| Formula | Space group | System | Method | Remark | Formation energy from the elements [eV per atom] | observed |
|---|---|---|---|---|---|---|
| BaCsSb4 | No. 6 | - | revPBE+D3(BJ) | - | -0.43 | - |
| AlCHf3 | No. 221 | - | rSCAN | - | -0.59 | - |
| Hg3MgS4 | No. 6 | - | PET-OMat-S (machine-learned potential) | - | -0.44 | - |
| GeNb3Pt3Si2Sn | No. 6 | - | rev-vdW-DF2 | - | -0.40 | - |
| AlFeLa2O6 | No. 123 | - | DFT-PBE | - | -2.82 | - |
| Al2NP | No. 160 | - | PBEsol+D3(BJ) | doubtful: it includes the strain energy of another functional's geometry | -0.66 | - |
| AlLa2O6Sc | No. 123 | - | DFT (r2SCAN) | - | -3.67 | - |
| GaInN2 | Pm | - | PET-OMat-S (machine-learned potential) | - | 0.16 | - |
| Ga2InAsSb2 | Imm2 | - | DFT-PBEsol | - | -0.15 | - |
| HfZrW2O8 | C222 | - | RPBE | doubtful: it includes the strain energy of another functional's geometry | -2.26 | - |
| AlGa2In2Sb5 | No. 160 | - | MACE-MPA-0+D3(BJ) (machine-learned potential) | - | -0.06 | - |
| hexagonal Si2Ta | - | - | WC | - | -0.54 | formation enthalpy = -28.5 kcal/mol (hexagonal, 298 K) |
| GeSb2Se2Te2 | No. 160 | - | DFT (LDA) | - | -0.14 | - |
| Co8CrSi4Y | No. 140 | - | DFT-PBE | - | -0.45 | - |
| Pt2S8SnTa | No. 10 | - | r2SCAN+D3(BJ) | - | -0.62 | - |
| HfSn2O6 | I4/mmm | - | revPBE | doubtful: it includes the strain energy of another functional's geometry | -1.83 | - |
| La2NiSi3 | P-6m2 | - | PET-OMat-S (machine-learned potential) | - | -0.71 | - |
| CGe7 | No. 156 | - | DFT-PBEsol | - | 0.35 | - |
| Mo2N4NbZr | No. 65 | - | DFT-PBEsol | - | -0.93 | - |
| C2Hf3N4Nb3 | No. 12 | C2/m-type order, 33% pairs of dissimilar atoms | PET-OMat-S (machine-learned potential) | - | -1.23 | - |
| CoFe | No. 166 | - | DFT-PBE | - | 0.06 | - |
| cubic antiperovskite ClLi3O | - | - | DFT (r2SCAN) | - | -2.01 | - |
| Hf2S3TaTe3 | No. 8 | - | rev-vdW-DF2 | - | -1.06 | - |
| L12 GeNi3 | No. 221 | - | SCAN | - | -0.29 | formation enthalpy = -117 kJ/mol, or -0.303 eV/atom |
| CuF4In | No. 166 | - | DFT-PBEsol | - | -1.86 | - |
| S4TiZr | No. 187 | - | PBE+D3(BJ) | - | -1.34 | - |
| rock-salt SiC | Fm-3m | - | DFT-PBE | - | 0.47 | SiC (phase not stated): formation enthalpy = -65.3 kJ/mol (298 K) |
| Al6GaSb7 | No. 160 | - | DFT-PBEsol | doubtful: it includes the strain energy of another functional's geometry | -0.09 | - |
| SnGeO4 | Cmmm | - | SCAN | - | -1.83 | - |
| NbReS3Se | No. 156 | - | PBE+D3(BJ) | - | -0.70 | - |
| Al7Co4Ir | No. 47 | - | DFT (r2SCAN) | doubtful: it includes the strain energy of another functional's geometry | -0.29 | - |
| HfP2S6 | No. 43 | - | revPBE | - | -0.75 | - |